AgCuZr6 (I4/mmm) by r2SCAN meta-GGA => absorption of a small sphere in water (400 to 700 nm) 16 μm²/μm³, absorption of a small sphere in water (700 to 1350 nm) 3.7 μm²/μm³
AgMo6Se6 (C2/m) by r²SCAN+rVV10 => absorption of a small sphere in water (400 to 700 nm) 5.9 μm²/μm³, absorption of a small sphere in water (700 to 1350 nm) 1.3 μm²/μm³
Ag5Mg5La2 (Pmmm) by r2SCAN meta-GGA => absorption of a small sphere in water (400 to 700 nm) 29 μm²/μm³, absorption of a small sphere in water (700 to 1350 nm) 4.5 μm²/μm³
PdCr2C (R3m) by r2SCAN meta-GGA => absorption of a small sphere in water (400 to 700 nm) 14 μm²/μm³, absorption of a small sphere in water (700 to 1350 nm) 4.1 μm²/μm³
CaScTiPt2 (I-4m2) by r2SCAN meta-GGA => absorption of a small sphere in water (400 to 700 nm) 20 μm²/μm³, absorption of a small sphere in water (700 to 1350 nm) 7.7 μm²/μm³
GeAsTe2 (Pmmm) by r²SCAN+rVV10 => absorption of a small sphere in water (400 to 700 nm) 5.6 μm²/μm³, absorption of a small sphere in water (700 to 1350 nm) 1.4 μm²/μm³
SnRhBa (C2/m) by r2SCAN meta-GGA => absorption of a small sphere in water (400 to 700 nm) 22 μm²/μm³, absorption of a small sphere in water (700 to 1350 nm) 5.1 μm²/μm³
Zn8Mg3Y3 (Immm) by r2SCAN meta-GGA => absorption of a small sphere in water (400 to 700 nm) 20 μm²/μm³, absorption of a small sphere in water (700 to 1350 nm) 4.1 μm²/μm³